Computed values

amorphous InGaZnO4 of low density (5.53 g/cm³), O atom (bonded to 1 In, 1 Ga and 2 Zn; 3.87 Å from the defect) at interstitial H (charge -1; as H on metal; nearest metals Zn at 1.8 Å, In at 1.9 Å, Zn at 2.5 Å, Ga at 2.8 Å and In at 3.1 Å)
functional: LAK on r2SCAN geometries
remark: such values missed their lab check; a learned potential made the glass; usually not the lowest form at this charge
¹⁷O QCC (C_Q): 2.49 MHz